Calculated properties

| Crystal | Symmetry | Method | E$_{f}$ [eV atom⁻¹] |
|---|---|---|---|
| calcite lutetium orthoborate | No. 167 | r2SCANh | -3.4 |